First-principles data

crystal	system	theory	remark	on-site magnetic moment of Au in the +1 charge state, integrated over the PAW sphere [μB]
cubic AlP	gold replacing aluminum (AuAl)	DFT (r2SCAN)	the spin is unsure; this charge state isn't settled	0.18